First-principles data

Task: estimate the hybrid DFT (HSE06) result for Sb on the Si site near the interface of Si4O5N2 on Si(001) (mixed N/O coordination (1 N, 3 O), 1.2 Å inside a-Si4O5N2 from interface 2) (remark: one site in one model; not converged with the cell's size; this method missed its lab check).
Answer: U_eff = E(q+1) + E(q−1) − 2E(q) at q = 0 0.17 eV

Task: estimate the ωB97M-V//r²SCAN+rVV10 result for the reaction Zr* + 4 F* + 2 Hacnac(g) → Zr vacancy + ZrF2(acnac)2(g) + 2 HF(g) (acnac = 4-iminopent-2-en-2-olate) at a top Zr atom (originally bonded to 6 F; already out on the surface, 6.4 Å from its lattice site) on fluorinated m-ZrO2(-111) with 18.0 F/nm² (rebuilt surface structure, A_cell = 1.33 nm²) (remark: r2SCAN+rVV10 missed its lab check on which materials etch; the surface has many rebuilt forms, and lower ones may exist; the surface is metastable, as it has a lower form).
Answer: overall reaction energy, normalized per atom removed 2.34 eV

Q: What does ωB97M-V/C-PCM//B3LYP-D4 with no outer waters give for the aqueous-phase conversion of [Sb(OH)6]⁻ to [Sb(C2H3O2)(OH)5]⁻ by C2H4O2 with release of H2O (ligand, in any protonation state: acetate) (remark: not checked against measurements, and ωB97M-V/SMD's mean absolute error on binding constants is 9.3 log units)?
A: The log10 equilibrium constant (25 °C) is 1.3.

Task: estimate the harmonic transition-state theory on RPBE//rev-vdW-DF2 result for the reaction of adsorbed RhCl(CO)2 with adsorbed Al to give adsorbed Rh(CO)2 and adsorbed AlCl on Rh(211) pre-covered with 5.6 Al atoms per nm² (in-plane cell area 1.07 nm²) (remark: a ligand is bound by another atom than usual; an adsorbed state may be short-lived; it may split as it lands; may be too fast, as any rise to the separated fragments isn't counted).
Answer: lg(k_f/s⁻¹) at 200 °C, site-normalised, unit coverages 11.0, lg(k_f/s⁻¹) at 300 °C, site-normalised, unit coverages 11.4 and lg(k_f/s⁻¹) at 400 °C, site-normalised, unit coverages 11.6